Computed values

Formula	Space group	Theory	Average electron effective mass [mₑ]
LuVS4	I4_1/amd	r2SCAN	0.60